When a neutral O vacancy (site 2 of 14) in α-Y2Si2O7 (P-1) (44-atom cell) is calculated with r²SCAN+rVV10, the calculated largest energy gap near the Fermi level is 3.288 eV and the calculated energy of the lowest unoccupied state relative to the highest occupied state is 3.288 eV. When In3Ga2P2Sb3 (C2) is calculated with TASK, the calculated largest energy gap near the Fermi level is 0.932 eV and the calculated energy of the lowest unoccupied state relative to the highest occupied state is 0.932 eV. We ran HSE06 on Zn incorporated on the Cd sublattice in tetragonal MgCdHg$_2$Te$_4$ (P-42m, no. 111) (site fraction 1/4) and found that its calculated largest energy gap near the Fermi level is 1.136 eV and its calculated energy of the lowest unoccupied state relative to the highest occupied state is 1.136 eV. When monoclinic Cd$_4$HgSe$_2$Te$_3$ (Cm, no. 8) is calculated with HSE06, the calculated largest energy gap near the Fermi level is 0.723 eV and the calculated energy of the lowest unoccupied state relative to the highest occupied state is 0.723 eV. We ran r²SCAN+rVV10 on trigonal Ge$_2$As$_2$Te$_5$ (P-3m1, no. 164) and found that its calculated largest energy gap near the Fermi level is 0.300 eV and its calculated energy of the lowest unoccupied state relative to the highest occupied state is 0.300 eV. When As substituting for Ge (site 4 of 12) in Ge3Si (R3m) (1 in 36) is calculated with HSE06 (remark: doubtful), the calculated largest energy gap near the Fermi level is 0.660 eV. We ran HSE06 on Pb incorporated on the Sc sublattice in thortveitite-type Sc$_2$Ge$_2$O$_7$ (C2/m, no. 12) (Pb doping level: 25%) (remark: doubtful: a hybrid seldom loses a moment, so this one has probably kept a false state from its start) and found that its calculated largest energy gap near the Fermi level is 3.700 eV, its calculated energy of the lowest unoccupied state relative to the highest occupied state is 0.000 eV, its total magnetic moment per cell is 0.000 Bohr magnetons and its maximum spin magnetic moment on a single atom is 0.000 Bohr magnetons. We ran r²SCAN+rVV10 on Al incorporated on the Ge sublattice (site 2 of 6) in monoclinic Ge$_8$S$_3$Se$_3$Te$_2$ (Cm, no. 8) (site fraction 1/16) and found that its calculated largest energy gap near the Fermi level is 0.441 eV and its calculated energy of the lowest unoccupied state relative to the highest occupied state is 0.441 eV.